Computed values

Formula	Space group	Method	Result
Ag2MgGeS4	Pmn2_1, No. 31	MACE-MPA-0 (machine-learned potential)	shear modulus (VRH average) 15.49 GPa; Young's modulus E in the Hill approximation 42.24 GPa; νH 0.363
Zn4CdMgO6	C2/m, No. 12	MACE-MPA-0 (machine-learned potential)	shear modulus (VRH average) 57.77 GPa; Young's modulus E in the Hill approximation 153.5 GPa; νH 0.328; polycrystalline longitudinal sound velocity 5.941 km s⁻¹; polycrystalline transverse sound velocity 3.005 km s⁻¹; Debye temperature derived from elastic moduli 455.3 K
InSnAgSe3	Cmcm, No. 63	PET-MAD-S 1.6+D3(BJ) (machine-learned potential)	shear modulus (VRH average) 19.76 GPa; Young's modulus E in the Hill approximation 50.78 GPa; νH 0.285; polycrystalline longitudinal sound velocity 3.180 km s⁻¹; polycrystalline transverse sound velocity 1.744 km s⁻¹; Debye temperature derived from elastic moduli 199.0 K
Hg4CdZn4MgSe4Te6	P1, No. 1	PET-MAD-S 1.6+D3(BJ) (machine-learned potential)	shear modulus (VRH average) 17.54 GPa; Young's modulus E in the Hill approximation 46.82 GPa; highest zone-center phonon frequency of the computed cell 285.1 1/cm; ΔH_mix relative to Zn2CdHg2Se2Te3 (P1) and MgZn2Hg2Se2Te3 (P1) -2.381 meV/atom; νH 0.335; polycrystalline longitudinal sound velocity 3.307 km s⁻¹
InCo2Nb2	P4/mbm, No. 127	PET-OMat-S (machine-learned potential)	shear modulus (VRH average) 63.91 GPa; Young's modulus E in the Hill approximation 170.5 GPa; elastic stiffness constant C11 233.3 GPa; elastic stiffness constant C12 129.5 GPa; elastic stiffness constant C13 145.2 GPa; elastic stiffness constant C33 235.0 GPa
FeIr2Pt	I-4m2	PET-OMat-S (machine-learned potential)	shear modulus (VRH average) 156.7 GPa; Young's modulus E in the Hill approximation 362.9 GPa; elastic stiffness constant C11 311.7 GPa; elastic stiffness constant C12 115.6 GPa; elastic stiffness constant C13 95.70 GPa; elastic stiffness constant C33 354.2 GPa
IrSc2Lu4O12	P1, No. 1	MACE-MPA-0+D3(BJ) (machine-learned potential)	shear modulus (VRH average) 66.35 GPa; Young's modulus E in the Hill approximation 174.8 GPa; highest zone-center phonon frequency of the computed cell 660.1 1/cm; ΔH_mix relative to Sc6IrO12 (R-3) and Lu6IrO12 (R-3) 5.260 meV/atom; νH 0.317; polycrystalline longitudinal sound velocity 5.429 km s⁻¹
AuPdV	I4mm, No. 107	MACE-MPA-0 (machine-learned potential)	shear modulus (VRH average) 51.56 GPa; Young's modulus E in the Hill approximation 137.6 GPa; elastic stiffness constant C11 211.7 GPa; elastic stiffness constant C12 90.19 GPa; elastic stiffness constant C13 114.7 GPa; elastic stiffness constant C33 179.5 GPa
NaLiB2C2	Pmm2	HSEsol	shear modulus (VRH average) 111.9 GPa; Young's modulus E in the Hill approximation 270.2 GPa; ΔH_mix relative to NaBC (P-6m2) and LiBC (P-6m2) 37.43 meV/atom; νH 0.207; polycrystalline longitudinal sound velocity 11.14 km s⁻¹; polycrystalline transverse sound velocity 6.770 km s⁻¹
PdCo2Se4	C2/m, No. 12	PET-OMat-S (machine-learned potential)	shear modulus (VRH average) 28.96 GPa; Young's modulus E in the Hill approximation 77.23 GPa; highest zone-center phonon frequency of the computed cell 246.3 1/cm; ΔH_mix relative to Pd3Se4 (C2/m) and Co3Se4 (C2/m) -15.71 meV/atom; νH 0.333; polycrystalline longitudinal sound velocity 4.036 km s⁻¹
Ga2Ag2STe3	C2, No. 5	HSE06	shear modulus (VRH average) 18.88 GPa; Young's modulus E in the Hill approximation 50.02 GPa; νH 0.324; polycrystalline longitudinal sound velocity 3.587 km s⁻¹; polycrystalline transverse sound velocity 1.829 km s⁻¹; Debye temperature derived from elastic moduli 200.2 K
ordered Mg0.5Cd0.5Se	Cm, No. 8	r²SCAN	shear modulus (VRH average) 16.50 GPa; Young's modulus E in the Hill approximation 44.69 GPa; νH 0.354; polycrystalline longitudinal sound velocity 4.050 km s⁻¹; polycrystalline transverse sound velocity 1.926 km s⁻¹; Debye temperature derived from elastic moduli 213.7 K
AlZn8Mg3	R3m, No. 160	PET-OMat-S (machine-learned potential)	shear modulus (VRH average) 15.75 GPa; Young's modulus E in the Hill approximation 43.65 GPa; elastic stiffness constant C11 90.22 GPa; elastic stiffness constant C12 52.38 GPa; elastic stiffness constant C13 48.57 GPa; elastic stiffness constant C33 95.10 GPa
InCdSbS	R3m, No. 160	MACE-MPA-0+D3(BJ) (machine-learned potential)	shear modulus (VRH average) 13.94 GPa; Young's modulus E in the Hill approximation 38.09 GPa; elastic stiffness constant C11 66.86 GPa; elastic stiffness constant C12 37.98 GPa; elastic stiffness constant C13 32.49 GPa; elastic stiffness constant C33 89.83 GPa
Ti2TaMn3	P4/mmm	PET-OMat-S (machine-learned potential)	shear modulus (VRH average) 67.40 GPa; Young's modulus E in the Hill approximation 179.5 GPa; elastic stiffness constant C11 320.7 GPa; elastic stiffness constant C12 109.8 GPa; elastic stiffness constant C13 106.5 GPa; elastic stiffness constant C33 312.4 GPa
Mg2Hg2TeSe3	Pm	r²SCAN	shear modulus (VRH average) 14.86 GPa; Young's modulus E in the Hill approximation 40.24 GPa; ΔH_mix relative to MgHgTe2 (Pmn21) and MgHgSe2 (Pmn21) 28.64 meV/atom; νH 0.353; polycrystalline longitudinal sound velocity 3.385 km s⁻¹; polycrystalline transverse sound velocity 1.611 km s⁻¹
Hf2AlN	R-3m	SevenNet-0 (machine-learned potential)	shear modulus (VRH average) 51.08 GPa; Young's modulus E in the Hill approximation 138.0 GPa; elastic stiffness constant C11 226.3 GPa; elastic stiffness constant C12 111.5 GPa; elastic stiffness constant C13 122.7 GPa; elastic stiffness constant C33 220.7 GPa
CdSrAsI	R-3m, No. 166	PET-OMat-S+D3(BJ) (machine-learned potential)	shear modulus (VRH average) 13.50 GPa; Young's modulus E in the Hill approximation 34.19 GPa; elastic stiffness constant C11 57.26 GPa; elastic stiffness constant C12 18.22 GPa; elastic stiffness constant C13 11.86 GPa; elastic stiffness constant C33 31.84 GPa
Hg3Te2S	C2	PET-OMAD-S+D3(BJ) (machine-learned potential)	shear modulus (VRH average) 16.29 GPa; Young's modulus E in the Hill approximation 42.19 GPa; highest zone-center phonon frequency of the computed cell 284.2 1/cm; ΔH_mix relative to HgTe (P3221) and HgS (P3221) 26.35 meV/atom; νH 0.295; polycrystalline longitudinal sound velocity 2.417 km s⁻¹
AlSiS3	P-31m, No. 162	Hartree-Fock	shear modulus (VRH average) 52.81 GPa; Young's modulus E in the Hill approximation 130.6 GPa; elastic stiffness constant C11 191.2 GPa; elastic stiffness constant C12 55.50 GPa; elastic stiffness constant C13 36.73 GPa; elastic stiffness constant C33 124.8 GPa
Ag4Au5Ge	P4/mmm, No. 123	SevenNet-l3i5 (machine-learned potential)	shear modulus (VRH average) 13.75 GPa; Young's modulus E in the Hill approximation 39.56 GPa; elastic stiffness constant C11 129.7 GPa; elastic stiffness constant C12 96.43 GPa; elastic stiffness constant C13 99.80 GPa; elastic stiffness constant C33 120.4 GPa
Ni2Pd3CoFe2	R3m, No. 160	MACE-MPA-0 (machine-learned potential)	shear modulus (VRH average) 66.21 GPa; Young's modulus E in the Hill approximation 175.8 GPa; elastic stiffness constant C11 274.1 GPa; elastic stiffness constant C12 126.0 GPa; elastic stiffness constant C13 106.8 GPa; elastic stiffness constant C33 305.2 GPa
SnZnO3	R32, No. 155	rigid-ion Morse (force field)	shear modulus (VRH average) 75.71 GPa; Young's modulus E in the Hill approximation 196.2 GPa; elastic stiffness constant C11 269.0 GPa; elastic stiffness constant C12 113.0 GPa; elastic stiffness constant C13 97.88 GPa; elastic stiffness constant C33 286.0 GPa
TlPbRbBr6	P312, No. 149	PBEsol	shear modulus (VRH average) 3.21 GPa; Young's modulus E in the Hill approximation 8.72 GPa; elastic stiffness constant C11 20.86 GPa; elastic stiffness constant C12 14.69 GPa; elastic stiffness constant C13 7.79 GPa
Ag4Au3Mg2	C2/m, No. 12	EAM (force field)	shear modulus (VRH average) 23.28 GPa; Young's modulus E in the Hill approximation 64.69 GPa; νH 0.389; polycrystalline longitudinal sound velocity 3.398 km s⁻¹; polycrystalline transverse sound velocity 1.446 km s⁻¹; Debye temperature derived from elastic moduli 186.6 K
Co3Ag2Cu3	P3m1	EAM (force field)	shear modulus (VRH average) 36.74 GPa; Young's modulus E in the Hill approximation 100.5 GPa; elastic stiffness constant C11 177.4 GPa; elastic stiffness constant C12 112.7 GPa; elastic stiffness constant C13 85.81 GPa; elastic stiffness constant C33 219.7 GPa
IrNiCuAl	F-43m	PET-OMat-S (machine-learned potential)	shear modulus (VRH average) 59.00 GPa; Young's modulus E in the Hill approximation 160.8 GPa; elastic stiffness constant C11 222.5 GPa; elastic stiffness constant C12 181.6 GPa; elastic stiffness constant C44 115.6 GPa; νH 0.363
HfZrTa4Mo2C6	Pm	PET-MAD-S 1.6 (machine-learned potential)	shear modulus (VRH average) 131.5 GPa; Young's modulus E in the Hill approximation 335.6 GPa; highest zone-center phonon frequency of the computed cell 683.1 1/cm; ΔH_mix relative to HfTa2MoC3 (R3m) and ZrTa2MoC3 (R3m) -0.130 meV/atom; νH 0.276; polycrystalline longitudinal sound velocity 5.936 km s⁻¹
Zn8HgCdSe6Te4	C2, No. 5	SevenNet-0 (machine-learned potential)	shear modulus (VRH average) 15.88 GPa; Young's modulus E in the Hill approximation 42.88 GPa; highest zone-center phonon frequency of the computed cell 193.6 1/cm; ΔH_mix relative to CdZn4Se3Te2 (Imm2) and HgZn4Se3Te2 (Imm2) 0.590 meV/atom; νH 0.350; polycrystalline longitudinal sound velocity 3.518 km s⁻¹
Y2Ni2Al3Ga	Cm	MACE-MPA-0 (machine-learned potential)	shear modulus (VRH average) 50.65 GPa; Young's modulus E in the Hill approximation 125.8 GPa; highest zone-center phonon frequency of the computed cell 331.0 1/cm; ΔH_mix relative to YNiGa2 (Cmcm) and YNiAl2 (Cmcm) 1.432 meV/atom; νH 0.242; polycrystalline longitudinal sound velocity 5.331 km s⁻¹
WTaN	P31m, No. 157	MACE-MPA-0 (machine-learned potential)	shear modulus (VRH average) 100.2 GPa; Young's modulus E in the Hill approximation 267.2 GPa; elastic stiffness constant C11 382.2 GPa; elastic stiffness constant C12 184.3 GPa; elastic stiffness constant C13 220.2 GPa; elastic stiffness constant C33 393.6 GPa
Y5Sc4Rh4	I4/m	PET-MAD-S 1.6 (machine-learned potential)	shear modulus (VRH average) 22.31 GPa; Young's modulus E in the Hill approximation 60.53 GPa; elastic stiffness constant C11 91.28 GPa; elastic stiffness constant C12 55.27 GPa; elastic stiffness constant C13 60.42 GPa; elastic stiffness constant C33 100.0 GPa